DFT results

1. tetragonal Ru2SrGe2 [No. 139]: HSE06 volume 19.2 A^3/atom
2. rhombohedral Ta15Pb2O32 [No. 148]: MACE-MPA-0 (machine-learned potential) volume 13.0 A^3/atom
3. TiTaFeCo [F-43m]: PBEsol volume 13.3 A^3/atom
4. hexagonal In3PdRh2Y3 [No. 189]: PBEsol volume 20.7 A^3/atom
5. monoclinic Pd3Te2Se2 [No. 8]: HISS volume 21.2 A^3/atom
6. tetragonal RhTa [No. 123]: PBEsol volume 15.4 A^3/atom
7. Zr2Ti2C3 [C2/m]: PBEsol volume 13.1 A^3/atom
8. orthorhombic SnSc4GeN [No. 63]: r²SCAN volume 19.4 A^3/atom